First-principles data

Task: estimate the LAK on r2SCAN geometries result for a Ga atom (neighbours O at 1.84, 1.92, 1.97 and 2.02 Å; H at 1.71 Å; nearest metal Ga at 2.87 Å; 1.7 Å from the defect) at an O vacancy holding one H (charge +1; as H on metal; the missing O was bonded to 3 Ga; nearest metals Ga at 1.7 Å, Ga at 1.9 Å, Ga at 2.5 Å, Ga at 3.1 Å and Ga at 3.5 Å) in glassy Ga$_2$O$_3$ (remark: such values missed their lab check; a learned potential made the glass; the sign means little, as η is near 1).
Answer: ⁷¹Ga quadrupole coupling constant (C_Q) -14.2 MHz and asymmetry η$_Q$ of the quadrupole coupling tensor 0.99

Task: estimate the HSE06 on r2SCAN geometries result for a Ga atom (bonded to 4 O; 2.75 Å from the defect) at an O vacancy (charge +2; the missing O was bonded to 1 In and 2 Ga; nearest metals In at 2.1 Å, Ga at 2.6 Å, Ga at 2.7 Å, Zn at 3.2 Å and In at 3.3 Å) in amorphous InGaZnO_x (In/Ga/Zn molar ratio 2/1/1) (remark: such values missed their lab check; a learned potential made the glass).
Answer: ⁷¹Ga quadrupole coupling constant (C_Q) -24.7 MHz

Q: What does HSE06 on r2SCAN geometries give for a Ga atom (bonded to 4 O at 1.81 to 1.89 Å) in amorphous Ga-Zn-O with Ga:Zn = 1:1 (melt-quench model no. 2, without defects) (remark: such values missed their lab check; a learned potential made the glass)?
A: The ⁷¹Ga quadrupole coupling constant (C_Q) is 18.8 MHz.

Q: What does DFT (r2SCAN) give for a Ga atom (bonded to 4 O; to 5 O without the defect; 2.45 Å from the defect) at an O vacancy (charge 0; the missing O was bonded to 2 Ga and 2 Zn; nearest metals Ga at 1.5 Å, Zn at 1.8 Å, Zn at 1.9 Å, Ga at 2.4 Å and Zn at 3.5 Å) in amorphous InGaZnO$_4$ generated with a cooling rate of 3 K/ps (remark: such values missed their lab check; a learned potential made the glass)?
A: The ⁷¹Ga quadrupole coupling constant (C_Q) is -11.9 MHz and the asymmetry η$_Q$ of the quadrupole coupling tensor is 0.76.

Task: estimate the DFT (r2SCAN) result for a Ga atom (bonded to 4 O; 2.69 Å from the defect) at interstitial H (charge -1; as H on metal; nearest metals Zn at 1.8 Å, In at 1.9 Å, Ga at 2.7 Å, In at 3.2 Å and Ga at 3.2 Å) in amorphous InGaZnO_x (In/Ga/Zn molar ratio 1/3/2) (remark: such values missed their lab check; a learned potential made the glass; usually not the lowest form at this charge; the sign means little, as η is near 1).
Answer: ⁷¹Ga quadrupole coupling constant (C_Q) -13.6 MHz and asymmetry η$_Q$ of the quadrupole coupling tensor 0.94

Q: What does HSE06 on r2SCAN geometries give for a Ga atom (neighbours O at 1.83, 1.89, 1.95 and 2.01 Å; H at 1.82 Å; nearest metal In at 3.03 Å; 1.82 Å from the defect) at interstitial H (charge -1; as H on metal; nearest metals Ga at 1.8 Å, In at 1.9 Å, Ga at 2.8 Å, In at 3.1 Å and In at 3.3 Å) in amorphous InGaZnO_x (In/Ga/Zn molar ratio 2/2/1) (remark: such values missed their lab check; a learned potential made the glass; usually not the lowest form at this charge)?
A: The ⁷¹Ga quadrupole coupling constant (C_Q) is 11.3 MHz and the asymmetry η$_Q$ of the quadrupole coupling tensor is 0.74.

Q: What does LAK on r2SCAN geometries give for a Ga atom (bonded to 4 O; 2.86 Å from the defect) at an O vacancy (charge 0; the missing O was bonded to 1 In and 2 Ga; nearest metals Ga at 1.4 Å, In at 1.7 Å, Ga at 2.9 Å, Zn at 3.3 Å and Ga at 3.4 Å) in amorphous InGaZnO_x (In/Ga/Zn molar ratio 1/2/1) (remark: such values missed their lab check; a learned potential made the glass)?
A: The ⁷¹Ga quadrupole coupling constant (C_Q) is 24.2 MHz.